First-principles data

InSb (space group F-43m), in tension along [110], other stresses relaxed | r2SCAN meta-GGA | volume change (at 1% tensile strain) 0.5 % | volume change (at 2.5% tensile strain) 1.1 % | volume change (at 5% tensile strain) 2.1 % | volume change (at 7.5% tensile strain) 3.1 % | volume change (at 10% tensile strain) 3.9 % | volume change (at 12.5% tensile strain) 4.5 %
surface reaction CCHCCHCC_ads → CCHCC_ads + CHC_ads over Ru(101̄5) | harmonic transition-state theory on optB88-vdW//rev-vdW-DF2 (remark: the same calculation in rev-vdW-DF2 missed its lab check on barriers) | log10 of the forward rate constant in s⁻¹ (200 °C) 3.7 | log10 of the forward rate constant in s⁻¹ (300 °C) 5.3 | log10 of the forward rate constant in s⁻¹ (400 °C) 6.5 | log10 of the backward rate constant in s⁻¹ (300 °C, per site at unit coverages) -0.4
a-In-Zn-O (cation ratio In:Zn = 1:5), O atom (bonded to 2 In and 2 Zn; 3.03 Å from the defect) at an O vacancy holding one H (charge +1; as H on metal; the missing O was bonded to 3 In; nearest metals In at 2.1 Å, In at 2.2 Å, In at 2.9 Å, In at 3.5 Å and Zn at 3.6 Å) | r2SCAN meta-GGA (remark: such values missed their lab check; a learned potential made the glass) | quadrupole coupling C_Q of ¹⁷O -0.74 MHz | field-gradient asymmetry η 0.88
InAs (indium arsenide) (space group F4̄3m), antiphase domain boundary on (110), after sliding sideways from the ideal structure, with 10×10²⁰ free electrons per cm³ | r2SCAN meta-GGA (remark: not checked against measurements) | fault energy 413 mJ/m²
amorphous SiO₂ with 4.1 OH/nm², reaction O-H* + HfI4 → O-HfI3* + HI at a full inhibitor layer of acetic acid (bound by AcOH + OH* → C2H3O2* + H2O; 3.4 per nm²), 1.45 nm² cell | optB88-vdW//r2SCAN+rVV10 (remark: not checked against measurements; one patch of a glass that a learned potential made; the slab has a lower form) | reaction energy (from the separated reactants to the adsorbed products) -1.08 eV | reaction energy (from the separated reactants to the separated products) -0.56 eV
gas-phase DEA reaction HfF₃ + e⁻ → HfF₂⁻ + F | CCSD(T)//ωB97X-D3(BJ) (remark: not checked against measurements) | thermochemical threshold energy at 0 K 5.78 eV
bare RuAl(110), C atom (in C4H12N2Si; bonded to 3 H and N; one of 4 alike) of reacted SiH2(NMe2)2 (split into C4H12N2Si (on Al and Ru) and 2 × H (on Ru)), coverage 1.00 per nm² | RPBE ΔSCF on r2SCAN+rVV10 geometries (remark: not checked against measurements; other products may be lower; the hole is probably overscreened in this small cell; a charge-transfer final state, so the main line may lie higher) | core-level C 1s binding-energy shift (relative to C bonded to 3 H and N in gaseous SiH2(NMe2)2, after adding the adsorbate-free surface's work function) -0.79 eV
unpassivated Pd(111) surface, reaction SiMe3(NMe2) → SiMe3* + NMe2* (dissociative adsorption), 1.05 nm² cell | r2SCAN+rVV10 (remark: r2SCAN+rVV10's magnetism here may be an artefact) | Si-N distance at the transition state (a bond that the reaction breaks) 2.33 Å | lower bound on the transition state's imaginary frequency 137 cm-1
the gas-phase dissociative ionization e⁻ + ZrCl2(NMe2) → ZrCl2⁺ + NMe2 + 2 e⁻ | CCSD(T)//ωB97X-D3(BJ) (remark: not checked against measurements) | thermochemical threshold energy at 0 K 11.52 eV
bare Si(100), with buckled dimers (p(2×2)), O atom (in ClMoO2; bonded to Mo) of the adsorbed product of the step MoO2Cl2 → MoO2Cl* + Cl*, coverage 0.85 per nm² | PBEsol ΔSCF on r2SCAN+rVV10 geometries (remark: its lab check passed, but had no case like this; the product may have lower forms; less sure, as electrons probably drifted into a level that the hole pulls down) | core-level O 1s binding energy (from the vacuum level of the adsorbate-free surface, calibrated to one measured line) 535.79 eV
two-atom system of uncharged Sc and Sb in free space, lowest electronic state found, classical scattering by the repulsive part of the potential, by centre-of-mass energy | scalar-relativistic PBE0 (remark: not checked against measurements) | momentum-transfer cross section (at 100 eV) 4.75 Å² | momentum-transfer cross section (at 300 eV) 2.83 Å² | momentum-transfer cross section (at 1000 eV) 1.44 Å² | momentum-transfer cross section (at 3000 eV) 0.729 Å²
AlCl₃ adsorbed on bare bixbyite-structured In₂O₃(111), coverage 0.56 per nm², intact | r2SCAN+rVV10 | shortest bond from adsorbate Cl to surface In 2.71 Å | shortest bond from adsorbate Al to surface O 1.76 Å | largest change in Al-Cl bond length on adsorption 0.234 Å
elementary step CF₃* + * → CF₂* + F* on Cu(111) | harmonic transition-state theory on RPBE//rev-vdW-DF2 | log10 of the forward rate constant in s⁻¹ (200 °C) 6.4 | log10 of the forward rate constant in s⁻¹ (300 °C) 7.6 | log10 of the forward rate constant in s⁻¹ (400 °C) 8.4 | log10 of the backward rate constant in s⁻¹ (300 °C, per site at unit coverages) 11.0
hydroxylated wurtzite ZnO(0001) with 5.6 bridging OH/nm², reaction O-H* + WF6 → O-WF5* + HF (first ligand exchange), 1.08 nm² cell | RPBE//r2SCAN+rVV10 (remark: not checked against measurements; a more strongly bound state lies off this path; other bonds change too; the polar slab has an unscreened field) | adsorption energy before reaction (negative if bound) -1.42 eV
one F atom filling a single Si vacancy in the uppermost plane of the Ni/Si-terminated NiSi (010) facet, axes b < a < c, F relaxes off the site | rev-vdW-DF2 (remark: metastable, as the impurity lies lower away from the site) | height of F above the clean surface's top atoms 1.14 Å | displacement of F from the lattice site 1.60 Å | distance from F to the nearest Ni 1.93 Å | Bader charge of F -0.66 e | largest displacement of a host atom 0.11 Å
monoclinic hafnium oxide (space group P2₁/c), interstitial molybdenum atom (Moᵢ), charge -3, spin 1/2, about C1 symmetry, nucleus: Mo with 4 O at 2.10 to 2.23 Å and 6 Hf at 2.55 to 2.75 Å, part of the defect and with the most spin | HSE06 hybrid DFT (remark: not checked against measurements; this charge is never the stable one) | quadrupole coupling eQVzz/h of ⁹⁵Mo -8.20 MHz | field-gradient asymmetry η 0.87
wz-AlN:Ca,V with 4.17% Ca and 2.08% V as percentages of all cation sites, stress-free, one quasi-random Al45Ca2VN48 cell | DFT-LDA | longitudinal sound speed along c at open circuit 10.40 km/s
gaseous BH(OH)2, name: dihydroxyborane | ωB97M-V//ωB97X-D3(BJ) | O 2p share of the orbital emptied by vertical ionization 96 % | root-mean-square radius of the orbital emptied by vertical ionization 1.4 Å
the gas-phase dissociative electron attachment e⁻ + CF2Br2 → CF2Br⁻ + Br | PBE0-D3(BJ)//ωB97X-D3(BJ) (remark: not checked against measurements) | thermochemical threshold energy at 0 K 0.61 eV
the reaction CH2NH2* → CHNH2* + H* on Al/Ir-terminated IrAl(110) | harmonic transition-state theory on optB88-vdW//rev-vdW-DF2 (remark: the same calculation in rev-vdW-DF2 missed its lab check on barriers) | log10 of the forward rate constant in s⁻¹ (200 °C) 6.6 | log10 of the forward rate constant in s⁻¹ (300 °C) 7.6 | log10 of the forward rate constant in s⁻¹ (400 °C) 8.4 | log10 of the backward rate constant in s⁻¹ (300 °C, per site at unit coverages) 3.6
gas-phase dissociation Ru(C4H6) → Ru + 1,3-C4H6, ligand: butadiene | B2GP-PLYP-D3(BJ)//ωB97X-D3(BJ) (remark: not checked against measurements; an atom's spin-orbit lowering may be too small) | bond dissociation energy at 0 K 2.55 eV
F occupying the oxygen site in amorphous 1:1:4 In-Ga-Zn oxide, at an O site originally bonded to Zn at 1.87 Å, Zn at 1.92 Å, Zn at 1.93 Å, In at 2.24 Å, Fermi level at the conduction band minimum, against ½F2 and ½O2 | HSE06 hybrid DFT (remark: a learned potential made the glass; not checked against measurements; one site in one model) | formation energy (charge +1) -0.57 eV | formation energy (charge -1) 0.45 eV
reaction HfOF₂(g) → HfF₂(g) + O(g) | B2GP-PLYP-D3(BJ)//ωB97X-D3(BJ) (remark: not checked against measurements; the spin-orbit correction may lower a closed shell slightly too much) | bond dissociation energy at 0 K 6.92 eV
CH₃C(N)NCH(CH)CH₂* → CH₃C(N)N* + CH₂CHCH* on Al/Co-terminated CoAl(110) | harmonic transition-state theory on RPBE//rev-vdW-DF2 | log10 of the forward rate constant in s⁻¹ (200 °C) 7.7 | log10 of the forward rate constant in s⁻¹ (300 °C) 8.7 | log10 of the forward rate constant in s⁻¹ (400 °C) 9.4 | log10 of the backward rate constant in s⁻¹ (300 °C, per site at unit coverages) 2.6